Computed values

rigid-ion Morse (force field) run on Ba2SrTi3O9 (Amm2, orthorhombic), -2.25% uniaxial strain along [100] (remark: doubtful) finished: volume = 12.5 Å³/atom
r²SCAN run on MgIn2HfO6 (P-3m1), +2.25% uniaxial strain along [11-20], other dimensions held finished: static dielectric constant = 21.2